First-principles data

MnV₃NbTa (space group R3m, No. 160), -1% biaxial strain in the (0001) plane; PBE; V/N: 14.5 Å3/atom